Simulation summary

[HSE06, on r2SCAN+rVV10's cells] Zn3TeS2 (P31): HSE06 band gap change under 1% in-plane tensile strain = -115 meV
[HSE06, on r2SCAN+rVV10's cells] KO2Ta (P6_3/mmc): HSE06 band gap change under 1% in-plane tensile strain = -282 meV
[HSE06, on r2SCAN+rVV10's cells] HfO12Rb2W3 (R-3m): HSE06 band gap change under 1% in-plane tensile strain = -34 meV
[HSE06, on r2SCAN+rVV10's cells] ordered K0.5Na0.5NbO2 (P-3m1): HSE06 band gap change under 1% in-plane tensile strain = -249 meV
[HSE06, on r2SCAN+rVV10's cells] K2NaLiNb4O8 (P-3m1): HSE06 band gap change under 1% in-plane tensile strain = -232 meV